With r²SCAN+D4, we obtain for GeTe3I2 [P-3m1] a density of 5.51 g/cm³ and an energy above competing phases of 52 meV/atom.
With DFT-r2SCAN, we obtain for Na2Ca(CO3)2 [R-3, no. 148] a density of 2.61 g/cm³, an energy above competing phases of 14 meV/atom and a cohesive energy of 5.45 eV/atom. Experimentally, Na2Ca(CO3)2 (nyerereite, Cmc21) has a density of 2.417 g/cm³.
Calculations on Sc3AgBe3Si2 [P-62m] with DFT-r2SCAN yield a density of 3.97 g/cm³, an energy above competing phases of 42 meV/atom, a cohesive energy of 4.44 eV/atom and a states at Fermi level of 0.19 per eV per atom.
With r²SCAN+rVV10, we obtain for Na2ZnSiSe4 [I-42m] a density of 4.26 g/cm³, an energy above competing phases of 25 meV/atom and a cohesive energy of 3.38 eV/atom.
With r²SCAN+rVV10, we obtain for Y3HgInCl12 [Cm, no. 8] a density of 3.21 g/cm³, an energy above competing phases of 52 meV/atom and a cohesive energy of 4.09 eV/atom.
Calculations on PdP4 [P2_1/c, no. 14] with DFT-r2SCAN yield a density of 4.50 g/cm³, a cohesive energy of 3.78 eV/atom and a states at Fermi level of 0.47 per eV per atom.
With r²SCAN+rVV10, we obtain for tetragonal WSi2 [I4/mmm, no. 139] a density of 9.95 g/cm³, a cohesive energy of 6.34 eV/atom and a states at Fermi level of 0.064 per eV per atom. Experiment gives WSi2 (I4/mmm) a density of 9870 kg/m³, or 9.87 g/cm³ (C11b).
Calculations on ordered Ge0.8Si0.2 [I4_1/a, no. 88] with r²SCAN+rVV10 yield a density of 4.81 g/cm³, an energy above competing phases of 5 meV/atom and a cohesive energy of 4.21 eV/atom.